Calculated properties

r2SCAN+U gives Mg30NiMnO32 (P4/mmm) a quadrupole coupling size (Mn) of 4.44 MHz and a highest NQR line (Mn) of 1.33 MHz.

r2SCAN gives LaGdTl6 (P4/mmm, tetragonal) an electrons per atom (filled shells, La 5d) of 2.3, a band centre from the Fermi level (filled shells, La 5d) of -2.09 eV, an electrons per atom (filled shells, La 4f) of 0.1, a band centre from the Fermi level (filled shells, La 4f) of -1.28 eV, an electrons per atom (filled shells, Gd 5d) of 2.2 and a band centre from the Fermi level (filled shells, Gd 5d) of -2.06 eV.

r2SCAN predicts that W2MoSi6 (C222, orthorhombic) has a nearest neighbours (Si–Si) of 2.55 Å, a nearest neighbours (Mo–Si) of 2.57 Å and a nearest neighbours (W–Si) of 2.57 Å.

r2SCAN gives Ti2MnIr2AgAl2 (P-4m2) a net magnetic moment of 0.0 μB per atom.

r2SCAN+rVV10 predicts that C22H42Si2 (P-1, triclinic) has a volume of 8 Å³ per atom.

r2SCAN gives Nb2VIr9 (P4/mmm) a states at the Fermi level per eV per atom of its element (Nb 4d) of 0.20, a states at the Fermi level per eV per atom of its element (V 3d) of 0.48 and a states at the Fermi level per eV per atom of its element (Ir 5d) of 0.33.

r2SCAN gives PaPu2Zn6 (R-3m, rhombohedral) a nearest neighbours (Zn–Zn) of 2.69 Å and a nearest neighbours (Pa–Pu) of 2.83 Å.

r2SCAN predicts that Sr3CaMg8 (R3m, rhombohedral) has an interband ε2 (0.5 eV) of 56, an interband ε2 (0.75 eV) of 53, an interband ε2 (1 eV) of 42, an interband ε2 (1.25 eV) of 22, an interband ε2 (1.5 eV) of 12 and an interband ε2 (2 eV) of 5.1.

r2SCAN predicts that NiRhCu14 (Amm2, orthorhombic) has a mean Bader charge (Ni) of -0.02 e, a mean Bader charge (Rh) of -0.43 e and a mean Bader charge (Cu) of 0.03 e.

r2SCAN predicts that ScCoSi2 (Pnma, orthorhombic) has a field gradient Vzz (Sc) of -1.89 ×10²¹ V/m², a field gradient's asymmetry (Sc) of 0.43, a quadrupole coupling size (Sc) of 10.1 MHz, a highest NQR line (Sc) of 2.12 MHz, a field gradient Vzz (Co) of -2.43 ×10²¹ V/m² and a field gradient's asymmetry (Co) of 0.56.

r2SCAN predicts that Nb2V3Si (P63/mmc, hexagonal) has a mean Bader basin volume (Nb) of 16.2 Å³, a mean Bader basin volume (V) of 12.5 Å³ and a mean Bader basin volume (Si) of 17.8 Å³.

r2SCAN predicts that K3ReO4 (I-42m) has an electrons per atom (filled shells, K 3p) of 6.0, a band centre from the valence band top (filled shells, K 3p) of -13.26 eV, an electrons per atom (filled shells, Re 5d) of 4.3, a band centre from the valence band top (filled shells, Re 5d) of -4.18 eV, an electrons per atom (filled shells, O 2p) of 4.9 and a band centre from the valence band top (filled shells, O 2p) of -3.31 eV.

r2SCAN predicts that BaMgSn3 (I4mm, tetragonal) has a field gradient Vzz (Ba) of -1.58 ×10²¹ V/m², a field gradient's asymmetry (Ba) of 0.00, a quadrupole coupling size (Ba) of 9.02 MHz, a highest NQR line (Ba) of 4.51 MHz, a field gradient Vzz (Mg) of -0.29 ×10²¹ V/m² and a field gradient's asymmetry (Mg) of 0.00.

r2SCAN gives Sc3Sn2 (P4/mbm, tetragonal) a nearest neighbours (Sn–Sn) of 2.93 Å and a nearest neighbours (Sc–Sn) of 2.94 Å.

r2SCAN predicts that ScRhAu2 (P4/mmm, tetragonal) has a shear modulus of 62.3 GPa, a Young's modulus of 166 GPa, a Poisson ratio of 0.33, a density of 13.6 g/cm³, a hydrostatic bulk modulus of 166 GPa and a universal anisotropy index of 0.73.

r2SCAN predicts that Sr2CaAu (Cmcm) has a shear modulus of 6.4 GPa, a Young's modulus of 17.5 GPa, a Poisson ratio of 0.35, a density of 4.44 g/cm³, a hydrostatic bulk modulus of 19.6 GPa and a universal anisotropy index of 2.6.